DFT results

| Formula | Symmetry | Functional | Remark | Result |
|---|---|---|---|---|
| AlBaAs2O8 | P-3m1 | DFT (r2SCAN) | doubtful: two programs disagree under PBEsol | average distance between As and its 4 nearest neighbours 1.675 Å |
| Al4CdSbAsP2Se | Pm | hybrid DFT (HSE06) | - | average distance between As and its 4 nearest neighbours 2.483 Å; average distance between P and its 4 nearest neighbours 2.413 Å |
| Al5AsP3Sb | Cm | DFT (r2SCAN) | - | average distance between As and its 4 nearest neighbours 2.457 Å; average distance between P and its 4 nearest neighbours 2.392 Å |
| CsKMg2SbAs | Imm2 | hybrid DFT (HSE06) | - | average distance between As and its 4 nearest neighbours 2.727 Å |
| Zn4AsP7 | P1 | DFT (r2SCAN) | - | average distance between As and its 4 nearest neighbours 2.372 Å |
| AlGa4InAs2N4 | P1 | DFT (r2SCAN) | - | average distance between As and its 4 nearest neighbours 2.477 Å |
| Ga6In2As3PSb4 | Fmm2 | hybrid DFT (HSE06) | - | average distance between As and its 4 nearest neighbours 2.575 Å |
| BeMgSi2As2P2 | C2 | DFT (r2SCAN) | - | average distance between As and its 4 nearest neighbours 2.385 Å; average distance between P and its 4 nearest neighbours 2.318 Å |